Calculated properties

1. (100)-oriented AlAg<sub>2</sub>BO<sub>4</sub> surface [I-4, No. 82], 7.2 Å film: HSE06 computed E<sub>g</sub>^dir 2.741 eV